First-principles data

## rhombohedral lanthanum aluminate (space group R$\bar{3}$c, rhombohedral), Nb substituting for La
DD-RSH-CAM results
nearest-neighbour Nb–O distance, charge state -1: 2.13 Å
off-center displacement of Nb (charge state -1): 0.86 Å

## Nb on W's site beside O on Se's site in free-standing monolayer 2H-WSe2
HSE results
remark: such sites, shapes and spins missed their lab check
nearest-neighbour Nb–O distance in charge state 0: 2.04 Å
Nb Bader charge, charge state 0: 1.67 e
nearest-neighbour O–Nb distance in charge state 0: 2.04 Å
O Bader charge, charge state 0: -1.18 e
total magnetic moment (spin only) in charge state -1: 0.0 μB
nearest-neighbour Nb–O distance in charge state -1: 2.09 Å